First-principles data

YNb2V4Sn6 (C222, No. 21)
functional: PET-OMAD-S (machine-learned potential)
bulk elastic modulus: 123 GPa

CoRu (Cmcm, No. 63)
functional: optB86b-vdW
remark: doubtful: it includes the strain energy of another functional's geometry
E_f: 0.1 eV atom⁻¹

(100) RuPb2 surface (P42/mnm, No. 136), 6.7 Å film
functional: DFT-PBEsol
D(E) averaged from about 0.2 eV below to about 0.2 eV above EF: 0.589 states/eV per atom

SnGeSeS3 (P1, No. 1)
functional: DFT-PBEsol
average nearest-neighbor distance around Se (CN = 2): 2.451 Å

ordered Hf0.75Zr0.25O2 (I-42m, No. 121), neutral Hf vacancy (site 1 of 2), 24-atom cell, from the pure elements
functional: DFT-PBEsol
defect formation energy: 17.0 eV

ordered Ga1.5Al0.5O3 (R3, No. 146), neutral O vacancy (site 2 of 2), 40-atom cell, from the pure elements
functional: DFT-PBEsol
defect formation energy: 5.0 eV

CdSn3O4 (Amm2, No. 38), nanosheet, 2 layers
functional: PBE+D3(BJ)
mean nearest-neighbour distance: 2.197 Å
height difference Δz between the highest and lowest atoms: 6.996 Å
avg. interlayer spacing: 4.628 Å

(11-20) AlN surface, 9.4 Å film
functional: HSE06@PBE
theoretical VBM–CBM gap: 4.2 eV
observed: bulk AlN (P63mc): band gap = 6.0 eV (direct)

ordered TiSi0.5Ge0.5 (P21/m, No. 11), Hf-on-Ti substitution (site 1 of 4), 1 in 16
functional: DFT-PBEsol
a: 5.041 Å
lattice parameter b: 3.641 Å
c-axis length: 13.48 Å
mean dopant–neighbour distance over the 7 closest atoms: 2.673 Å
volume change per atom: 1.016 %

ordered Sn0.125Si0.375Ge0.5 (P3m1, No. 156), neutral Si vacancy (site 3 of 3), 32-atom cell
functional: DFT (LDA)
D(E) averaged from about 0.4 eV below to about 0.4 eV above EF: 0.186 states/eV per atom

In4GaAs5 (R3m), (11-20) surface, 8.5 Å film
functional: WC
ionization potential: 4.9 eV

(100) CdZn2S2Se surface (I-4m2, No. 119), 5.9 Å film
functional: DFT-r2SCAN
mean nearest-neighbour distance: 2.358 Å
slab thickness between the outermost nuclei: 4.307 Å
min. internuclear distance: 2.286 Å

CdO (F-43m), (110) surface, 10.9 Å film
functional: RPBE+D3
electron affinity (EA): 5.0 eV

InCu7O4 (C2/m)
functional: DFT-PBE
theoretical max. energy gap near EF: 0.324 eV
theoretical gap between the highest occupied and lowest unoccupied levels: 0.324 eV

(001) c-Na3SbS4 surface, 17.8 Å film
functional: DFT-r2SCAN
mean nearest-neighbour distance: 2.559 Å
slab thickness between the outermost nuclei: 17.07 Å
min. internuclear distance: 2.335 Å

PtCu2 (P21/m)
functional: PET-OMAD-S (machine-learned potential)
mean atomic volume: 13 Å3/atom